Calculated properties

Calculations on InAl<sub>4</sub>P<sub>4</sub>Sb in Imm2, No. 44 (cell parameters taken from InAl<sub>4</sub>P<sub>4</sub>As) with B1WC yield a calculated band gap E<sub>g</sub> of 0.81 eV.
With HSE06, we obtain for VCu<sub>3</sub> in Pmmn, No. 59 a calculated band gap E<sub>g</sub> of 0.00 eV.
With HSE12s, we obtain for Ti8Fe6IrPt in I4/mmm (-3% biaxial strain in the (110) plane) a calculated band gap E<sub>g</sub> of 0.00 eV.
With HSEsol, we obtain for Zr<sub>4</sub>TiZn<sub>5</sub> in P4/mmm, No. 123 a calculated band gap E<sub>g</sub> of 0.00 eV.
With HSE06, we obtain for Ta<sub>4</sub>NbC<sub>5</sub> in I4/m, No. 87 a calculated band gap E<sub>g</sub> of 0.00 eV.
With r2SCAN, we obtain for CdMgSeTe in Pmn2<sub>1</sub>, No. 31 (cell parameters taken from HgMgSeTe) a calculated band gap E<sub>g</sub> of 1.59 eV.
Calculations on CdPb<sub>4</sub>SSe<sub>4</sub> in I4/m, No. 87 with rSCAN yield a calculated band gap E<sub>g</sub> of 1.08 eV.
Calculations on PbCd<sub>3</sub>Se<sub>2</sub>S<sub>2</sub> in P1, No. 1 (Cm ordering, 64% unlike pairs) with rev-vdW-DF2 yield a calculated band gap E<sub>g</sub> of 1.33 eV.
Calculations on TaMnIr<sub>2</sub> in P4/mmm, No. 123 (120-degree spiral spin configuration) with BLYP yield a calculated band gap E<sub>g</sub> of 0.00 eV.
With HSE06, we obtain for LaNiAs<sub>2</sub> in P4/nmm, No. 129 (under biaxial strain of +1% in the (001) plane) a calculated band gap E<sub>g</sub> of 0.00 eV.
With HSE06, we obtain for AgCu<sub>2</sub>Sb<sub>4</sub> in R-3m, No. 166 (remark: doubtful: it relaxed to a cell whose proportions differ from the given one's by over 8%) a calculated band gap E<sub>g</sub> of 0.00 eV.
With HSE06+D3(BJ), we obtain for FeTeCl7 in P1 (at 2 GPa) a calculated band gap E<sub>g</sub> of 2.90 eV.